Simulation summary

Compound, Space group, System, Functional, Remark, Result
CaMgIn, Pnma, -, AM05, -, mean density of states in a window of roughly ±0.4 eV centred on E_F 0.611 states/eV per atom
In1 N2 Ti3, P63/mmc, "neutral vacant Ti site (6-fold site), calculated in a cell of 48 atoms", PBEsol, -, mean density of states in a window of roughly ±0.4 eV centred on E_F 0.494 states/eV per atom
ScAuAg, P4/mmm, "(110) surface, 7.4 Å film", HSE06, doubtful: it includes the strain energy of another functional's geometry, surface energy per unit area 1.20 J m-2
RbAgInCl6, C2, "(100) surface, 3.5 Å film", r2SCAN+D3(BJ)-ATM, -, surface energy per unit area 0.20 J m-2
Fe1 Pt3 V2 (010) surface, Cmmm, 11.3 Å slab, PBEsol, not the ground state; doubtful, work function 4.91 eV
Al2 Cu4 Sc1 Zn1, P4/mmm, "Sn-for-Al substitution (8-fold site), 1/8 substitution", HSE06, doubtful: it relaxed to a cell whose proportions differ from the given one's by over 8%, mean density of states in a window of roughly ±0.4 eV centred on E_F 0.259 states/eV per atom
MnGa2S2Se2, P1, "neutral Se vacancy (site 1 of 2), 35-atom cell, from the pure elements", PET-OMat-S (machine-learned potential), -, formation enthalpy 2.45 eV
Ni1 P1 S1 (010) surface, P21/c, 5.5 Å slab, PBEsol+DMFT, -, largest screened d-shell local moment in the paramagnetic phase 0.423 μB; max. instantaneous d moment 1.068 μB; quasiparticle mass enhancement factor m*/m_b 1.766
Ag5Cu4, I4mm, "neutral Ag vacancy (site 1 of 5), 36-atom cell", r2SCAN, -, average outward displacement of the defect's nearest neighbors -0.024 Å; largest host-atom relaxation distance 0.082 Å
Sc6PtTe2, P-62m, "(10-10) surface, 20.1 Å film", PBEsol, -, surface energy per unit area 0.96 J m-2
Pd6Ge2S, P31m, -, PBEsol, -, mean density of states in a window of roughly ±0.4 eV centred on E_F 0.372 states/eV per atom
Cu8 Sb1, -, "(110)-oriented film, around 11 Å in thickness", HSE06, -, mean density of states in a window of roughly ±0.2 eV centred on E_F 0.231 states/eV per atom
Sc2S3, Fddd, "Nb substituting for Sc (site 1 of 2), 1 in 16", r2SCAN, -, unit cell dimension a 7.409 Å; unit cell dimension b 10.40 Å; lattice parameter c 22.00 Å; average distance from the impurity site to the 6 nearest atoms 2.550 Å; per-atom volume change ΔV/V_0 -0.754 %
C1 Mo1 N1 Ti1, P63mc, "neutral Mo-on-Ti antisite, 32-atom cell, chemical potentials of the pure elements", r2SCAN, -, formation enthalpy 1.07 eV
Mg1 Sc2 Se1 (11-20) surface, R-3m, 9.0 Å slab, PET-OMat-S (machine-learned potential), -, surface energy per unit area 0.83 J m-2
Ba1 Cu1 Se3 Y1 (010) surface, P21/m, 8.2 Å slab, PET-OMat-S (machine-learned potential), -, surface energy per unit area 0.52 J m-2